Calculated properties

crystal; space group; case; functional; calculated band gap [eV]; lab value
Na2CN2 (010); C2/m; 4.9 Å slab; HSE06; 3.7; -
L12 Pd3Fe; -; -; PBEsol; 0.0; band gap 0 eV (a metal, no gap)
CuPd2Mg; -; (110) film, film thickness ~11 Å; HSE06; 0.0; -
C40 TaGe2 (11-20); -; 6.6 Å slab; r²SCAN; 0.0; bulk TaGe2 (C40, P6222): band gap 0 eV (a metal, no gap)